First-principles data

Si(100)(2×1)-Cl, one Cl atop each dimer atom, etch step (*Si)2(*SiCl)GeCl + HCl(g) → (*Si)(*SiCl)GeCl2 + *SiH (HCl breaking the Ge-Si back bond; Ge in place of the reacting Si atom), 1.18 nm² cell by transition-state theory on RPBE//r²SCAN+rVV10 (remark: r2SCAN+rVV10 missed its lab check on barriers; a lower path may exist) → log10 of the pseudo-first-order rate constant in s⁻¹ per free site, from the gas at 1 Torr and 25 °C -35.5, log10 of the pseudo-first-order rate constant in s⁻¹ per free site, from the gas at 1 Torr and 250 °C -19.0, log10 of the pseudo-first-order rate constant in s⁻¹ per free site, from the gas at 1 Torr and 600 °C -10.2
single W adatom on the Cu(111) surface alloy with 25 at.% In in the outermost layer by r²SCAN+rVV10 (remark: this method missed its lab check on metal adatoms; functionals disagree on its spin; the added element's arrangement is assumed; one such structure, met by chance) → adsorption energy relative to the gas-phase atom after incorporation into or restructuring of the surface -4.064 eV
alpha-aluminium oxide, vacancy–carbon defect pair (V_O–C_O), charge -1, spin 1/2, about C1 symmetry, nucleus: Al with 5 O at 1.86 to 1.97 Å, with the most spin by PBEsol on HSE06 geometries → ²⁷Al quadrupolar coupling constant 4.08 MHz, net spin within the atom's Voronoi cell 0.264 electrons
low-density amorphous InGaZnO₄ (5.53 g/cm³), O atom (of a hydroxyl; neighbours Ga at 1.95 Å (which has 4 O), Ga at 2.17 Å (5 O), Zn at 2.20 Å (5 O); H at 0.976 Å; 0.98 Å from the defect) at interstitial H (charge +1; as a hydroxyl; nearest metals Ga at 2.4 Å, Ga at 2.6 Å, Zn at 2.6 Å, Zn at 2.9 Å and Ga at 3.0 Å), 1 eV broadening, energy scale calibrated to ZnO's measured peak by r²SCAN with half a core hole (remark: not checked against measurements; a learned potential made the glass) → O K-edge σ_abs at peak 1 of 2 1.49 Mb, O K-edge XAS peak cross-section (peak 2 of 2) 1.31 Mb